Calculated properties

* bond-breaking step NH3* → NH2* + H* on oxygen-precovered iridium (111), 9.7 O nm⁻², surface cell area 1.03 nm²: rev-vdW-DF2 (remark: this method missed its lab check on clean surfaces' barriers; the layer rearranges into a higher form than its reference, and a lower one may exist; the barrier may be too high, as the path starts above the reactants' lowest state; the search may have missed a lower arrangement of the layer) activation energy from the adsorbed reactant 1.88 eV, reverse barrier referenced to the products adsorbed separately 0.40 eV